Simulation summary

Q: What does r2SCAN meta-GGA give for an In atom (bonded to 5 O; 2.62 Å from the defect) at interstitial H (charge -1; as a hydroxyl; nearest metals Ga at 2.3 Å, Ga at 2.4 Å, Zn at 2.4 Å, In at 2.6 Å and Zn at 2.7 Å) in non-crystalline InGaZnO4 (remark: such values missed their lab check, which had only other elements; a learned potential made the glass; it may ionize in a larger cell; metals trap two of the electrons, and in HSE06 such forms are almost never as stable as charge +1; includes a lasting rearrangement of the glass)?
A: The quadrupole coupling C_Q of ¹¹⁵In is 212 MHz and the field-gradient asymmetry η is 0.84.